r²SCAN run on La2Cu3Au2 (space group C2/m) finished: C11 = 125 GPa, C12 = 72.1 GPa, C13 = 50.1 GPa, C22 = 129 GPa, C23 = 59.3 GPa, C33 = 109 GPa
r²SCAN run on trigonal Ga2 La1 Y1 Zn2 (space group P3m1) finished: C11 = 153 GPa, C12 = 40.7 GPa, C13 = 45.9 GPa, C33 = 99.9 GPa, C44 = 65.6 GPa, C14 = 2.2 GPa
r²SCAN run on tetragonal Au3 Mn1 Zn4 (space group I4/mmm) (remark: elastically unstable) finished: C11 = 187 GPa, C12 = 57.4 GPa, C13 = 107 GPa, C33 = 151 GPa, C44 = 54.2 GPa, C66 = -1.7 GPa
r²SCAN run on tetragonal C1 In1 La2 Ru1 (space group P4/mmm) finished: C11 = 155 GPa, C12 = 33.9 GPa, C13 = 48.8 GPa, C33 = 292 GPa, C44 = 37.3 GPa, C66 = 9.9 GPa
r²SCAN run on Hf2Bi (space group C2/m) finished: C44 = 71.1 GPa, C55 = 52.8 GPa, C66 = 70.7 GPa, C15 = -4.8 GPa, C25 = -6.0 GPa, C35 = 26.4 GPa
r²SCAN run on orthorhombic Cd3 Tb1 (space group Cmcm) finished: C11 = 68.2 GPa, C12 = 59.6 GPa, C13 = 53.0 GPa, C22 = 97.7 GPa, C23 = 31.9 GPa, C33 = 124 GPa
r2SCAN+rVV10 run on Y5GeTe4 (space group I4/m) finished: C11 = 139 GPa, C12 = 37.8 GPa, C13 = 19.4 GPa, C33 = 169 GPa, C44 = 24.3 GPa, C66 = 34.9 GPa
r²SCAN run on orthorhombic Al7 Mn5 Sc1 (space group Imm2) finished: C11 = 186 GPa, C12 = 42.4 GPa, C13 = 17.4 GPa, C22 = 204 GPa, C23 = 28.1 GPa, C33 = 234 GPa
r²SCAN run on orthorhombic Al3 Cu1 Mn2 (space group Cmmm) finished: C11 = 203 GPa, C12 = 49.3 GPa, C13 = 83.3 GPa, C22 = 206 GPa, C23 = 83.9 GPa, C33 = 146 GPa
r2SCAN+rVV10 run on C6H6Cl2FeN2S2 (space group C2/c) finished: C11 = 37.4 GPa, C12 = 6.7 GPa, C13 = 22.0 GPa, C22 = 37.2 GPa, C23 = 9.5 GPa, C33 = 26.5 GPa
r2SCAN+U run on LiV(PO4)F (space group P-1) finished: C11 = 171 GPa, C12 = 46.3 GPa, C13 = 45.7 GPa, C22 = 214 GPa, C23 = 61.3 GPa, C33 = 127 GPa
r²SCAN run on tetragonal ordered Mg0.25Hg0.25Zn0.5S (space group I-42m) finished: C11 = 85.4 GPa, C12 = 57.4 GPa, C13 = 58.4 GPa, C33 = 93.0 GPa, C44 = 33.9 GPa, C66 = 37.1 GPa
r²SCAN run on monoclinic beryllium diphosphide (BeP2) (space group C2/c) finished: C46 = -0.5 GPa
r²SCAN run on triclinic Ag2 O11 Te4 (space group P-1) finished: C44 = 28.1 GPa, C55 = 22.8 GPa, C66 = 66.0 GPa, C14 = -1.4 GPa, C15 = -8.0 GPa, C16 = 0.2 GPa
r²SCAN run on rhombohedral Ca1 Mn1 Se2 (space group R-3m) finished: C11 = 105 GPa, C12 = 40.4 GPa, C13 = 37.8 GPa, C33 = 104 GPa, C44 = 36.3 GPa, C14 = 0.6 GPa
r2SCAN+rVV10 run on orthorhombic C6H2CaO4S (space group Pbcm) finished: C11 = 71.9 GPa, C12 = 34.9 GPa, C13 = 53.7 GPa, C22 = 49.5 GPa, C23 = 37.9 GPa, C33 = 148 GPa
r2SCAN+U run on triclinic Fe1 O8 P2 Ti1 (space group P1) finished: C24 = -10.5 GPa, C25 = -2.1 GPa, C26 = -23.9 GPa, C34 = -14.3 GPa, C35 = -17.1 GPa, C36 = -5.6 GPa
r²SCAN run on Y2MgHfO6 (space group P21/c) finished: C44 = 108 GPa, C55 = 81.5 GPa, C66 = 81.6 GPa, C15 = -3.0 GPa, C25 = 9.7 GPa, C35 = -14.4 GPa
r²SCAN run on orthorhombic Co1 Cu1 Hf1 (space group Cmcm) finished: C44 = 52.2 GPa, C55 = 105 GPa, C66 = 71.3 GPa
r²SCAN run on monoclinic Cu2 Rh1 Y2 (space group C2/m) finished: C46 = 1.7 GPa
r²SCAN run on orthorhombic Al2 B3 H1 O8 (space group Pnma) finished: C11 = 30.1 GPa, C12 = 22.9 GPa, C13 = 35.1 GPa, C22 = 219 GPa, C23 = 44.6 GPa, C33 = 53.2 GPa
r²SCAN run on orthorhombic ordered Hf0.75Zr0.25 (space group Imm2) finished: C44 = 54.2 GPa, C55 = 55.6 GPa, C66 = 54.0 GPa
r²SCAN run on tetragonal Ga4 Ir5 Zn1 (space group P4/mmm) finished: C11 = 378 GPa, C12 = 180 GPa, C13 = 178 GPa, C33 = 374 GPa, C44 = 90.6 GPa, C66 = 98.0 GPa
r2SCAN+rVV10 run on orthorhombic Ba3 Sb4 (space group Fdd2) finished: C11 = 49.1 GPa, C12 = 23.0 GPa, C13 = 17.2 GPa, C22 = 56.1 GPa, C23 = 17.6 GPa, C33 = 56.8 GPa
r²SCAN run on YSi2 (space group C2/m) finished: C11 = 209 GPa, C12 = 54.2 GPa, C13 = 37.9 GPa, C22 = 176 GPa, C23 = 73.4 GPa, C33 = 143 GPa
r2SCAN+U run on monoclinic Li1 O4 Ti2 (space group C2/m) finished: C46 = 9.1 GPa
r²SCAN run on hexagonal Hf1 Ir1 Sn1 (space group P-62m) finished: C11 = 283 GPa, C12 = 156 GPa, C13 = 131 GPa, C33 = 231 GPa, C44 = 86.4 GPa
r²SCAN run on fluoro-tremolite Ca2Mg5Si8O22F2 finished: C46 = 2.3 GPa
r²SCAN run on monoclinic B2 C1 Fe2 La2 (space group C2/m) finished: C11 = 216 GPa, C12 = 55.4 GPa, C13 = 52.4 GPa, C22 = 198 GPa, C23 = 52.8 GPa, C33 = 139 GPa
r²SCAN run on Ba2P6O17 (space group P21) finished: C44 = 14.1 GPa, C55 = 22.8 GPa, C66 = 19.3 GPa, C15 = -5.8 GPa, C25 = -3.1 GPa, C35 = 0.5 GPa
r2SCAN+rVV10 run on monoclinic C7H10N2O5 (space group P21) finished: C11 = 27.5 GPa, C12 = 10.6 GPa, C13 = 11.2 GPa, C22 = 42.0 GPa, C23 = 12.9 GPa, C33 = 110 GPa
r2SCAN+rVV10 run on triclinic C6H12N4OS (space group P-1) finished: C11 = 27.8 GPa, C12 = 14.1 GPa, C13 = 11.8 GPa, C22 = 18.2 GPa, C23 = 6.2 GPa, C33 = 64.6 GPa